Task: estimate the r2SCAN+rVV10 result for the Lu₂Sn₂O₇ (110)/BaSnO₃ (110) interface.
Answer: ideal work of separation (W_sep) 1.48 J/m², shortest interatomic distance across the interface 2.01 Å and interface dipole barrier -0.579 eV

Q: What does r2SCAN+rVV10 give for the Bi₂OS₂ (001)/tetragonal BaTiO₃ (100) interface?
A: The ideal work of separation (W_sep) is 1.29 J/m², the shortest interatomic distance across the interface is 2.59 Å and the interface dipole barrier is -0.0420 eV.

Task: estimate the r2SCAN+rVV10 result for R-3m KBiS2(10-14) on Fm-3m NaBr(100).
Answer: ideal work of separation (W_sep) 0.487 J/m², shortest interatomic distance across the interface 2.87 Å and interface dipole barrier -0.661 eV

Q: What does r2SCAN+rVV10 give for R3m NiS(02-21) on I-42d AgAlTe2(101) (remark: this method failed a lab check: work of separation)?
A: The ideal work of separation (W_sep) is 0.576 J/m².